dissociation of adsorbed Ru(acac)2(CO)2 into Ru(CH3C(O)CHC(CH2)O)(acac)(CO)2* and H* over Ru(0001) at a precoverage of 4.4 C2H5 per nm², 1.59 nm² cell, acac: acetylacetonate | r2SCAN+rVV10//rev-vdW-DF2 (remark: the same calculation in rev-vdW-DF2 missed its lab check on clean surfaces' barriers; the layer rearranges into a higher form than its reference, and a lower one may exist; the search may have missed a lower arrangement of the layer; the top lies below the separated reactants or products) | activation barrier from the adsorbed reactant: -0.10 eV | energy of the transition state less that on the clean surface, both relative to the gas: 1.47 eV
clean m-HfO2(-111), Si atom (in Cl2Si; bonded to 2 Cl, and to 2 O of the surface) of the adsorbed product of the step SiCl3* → SiCl2* + Cl* (earlier: Si2Cl6 dissociates at its bond to SiCl3; SiCl3 = trichlorosilyl), surface coverage 0.76 nm⁻² | PBEsol ΔSCF on r2SCAN+rVV10 geometries (remark: not checked against measurements; the product may have lower forms) | core-level Si 2p3/2 binding-energy shift (relative to Si bonded to 3 Cl and Si in gaseous Si2Cl6): -0.96 eV
Au adatom on Al(110) | transition-state theory on PBEsol with r2SCAN+rVV10's prefactor (remark: the same calculation in r2SCAN+rVV10 missed its lab check on barriers) | rate per path of hopping in the easiest direction (25 °C): 65 s⁻¹ | rate per path of hopping in the easiest direction (100 °C): 8500 s⁻¹ | rate per path of hopping in the easiest direction (250 °C): 2.2e+06 s⁻¹ | rate per path of hopping in the easiest direction (400 °C): 4.8e+07 s⁻¹
zincblende zinc sulphide (F-43m), substitutional Be on the Zn site | DFT (r2SCAN) | Bader charge of the Be atom (defect charge 0): 1.68 e
clean (0001) surface of hexagonal La2O3, Cl atom (in ClF; bonded to F, and to La of the surface) of reacted ClF3 (split into ClF (on La) and 2 × F (on La)), surface coverage 0.83 nm⁻² | r2SCAN ΔSCF on r2SCAN+rVV10 geometries (remark: its lab check passed, but had no case like this; other products may be lower; a little less sure, as it converged slowly) | core-level Cl 2p3/2 binding energy (from the vacuum level of the adsorbate-free surface, calibrated to one measured line): 205.26 eV
low-cristobalite SiO2(101) with 4.9 single silanol groups per square nanometre, reaction O-Cu(dmap)* + H2 → O-CuH* + Hdmap (co-reactant's ligand exchange; following O-H* + Cu(dmap)2 → O-Cu(dmap)* + Hdmap; the grafted Cu is bonded to one O and one OH of the surface; dmap = 1-dimethylamino-2-propoxo), 1.63 nm² slab cell | r2SCAN+rVV10 (remark: the reference surface relaxed to a lower form) | Bader charge of the reacting Cu atom at the transition state: 1.03 e | Bader charge of the reacting O atom at the transition state: -1.09 e | Bader charge of the reacting N atom at the transition state: -1.05 e
As at the Σ5 (310)[001] symmetric tilt grain boundary in bcc Mo, one solute atom per 0.78 nm² | DFT (PBEsol) (remark: only its sign in r2SCAN was checked against measurements) | Rice-Wang change in the work of separation per solute atom (negative if embrittling) (solute left where the cleavage finds it): -1.90 eV
wurtzite GaN (P63mc), Fe on Ga's site next to a vacancy of N, in its lowest form at each charge | hybrid DFT (HSE06) (remark: its two charges lie on unlike sites or axes; not checked against measurements) | transition level above valence band (+1/0): 1.50 eV | pressure coefficient of the transition level's height above the valence band (+1/0): -8 meV/GPa | pressure coefficient of the transition level's depth below the conduction band (+1/0): 46 meV/GPa